Simulation summary

With r2SCAN+rVV10, we obtain for the band of the bend of SiH bonded to three Si (2 modes per cell) at the reacting site after the step PH3(g) → PH2* + H* (at the two atoms of one dimer (bare Si and bare Si)) on bare silicon (001) surface with a 2×1 reconstruction (2.4 nm² cell) (remark: the product may have lower forms) a harmonic vibrational frequency of the band's lowest mode of 614 cm^-1 and a highest harmonic frequency in the band of 623 cm^-1.
With r2SCAN+rVV10, we obtain for the band of the umbrella of CH3 bonded to Ga (2 modes per cell) at the reacting site after the step O-H* + GaMe3 → O-GaMe2* + CH4 on SiO2(101) (α-cristobalite, 4.9 single silanols/nm²) (1.6 nm² cell) (remark: such values missed their lab check in r2SCAN+rVV10; the product may have lower forms) a harmonic vibrational frequency of the band's lowest mode of 1226 cm^-1 and a highest harmonic frequency in the band of 1231 cm^-1.
With r2SCAN+rVV10, we obtain for the band of the rock of NH2 bonded to Si (7 modes per cell) at the reacting site before the step N-H* + MoF6 → N-MoF5* + HF on NH2/NH-terminated β-Si3N4(0001) (6.0 NH2 nm⁻², 6.0 NH nm⁻²) (1.5 nm² cell) (remark: such values missed their lab check in r2SCAN+rVV10) a harmonic vibrational frequency of the band's lowest mode of 847 cm^-1, a highest harmonic frequency in the band of 910 cm^-1, a harmonic IR band position for out-of-plane polarization of 859 cm^-1 and a harmonic wavenumber for an electric field parallel to the surface of 871 cm^-1.
With r2SCAN+rVV10, we obtain for the band of the antisymmetric deformation of CH3 bonded to N (the lower in wavenumber of 2 such; 3 modes per cell) at the reacting site after the step Ge-H* + Hf(NEtMe)4 → Ge-Hf(NEtMe)3* + HNEtMe on H–Ge(100)(2×1) with one Ge–H bond per dimer atom (1.3 nm² cell) (remark: the product may have lower forms) a harmonic vibrational frequency of the band's lowest mode of 1409 cm^-1 and a highest harmonic frequency in the band of 1445 cm^-1.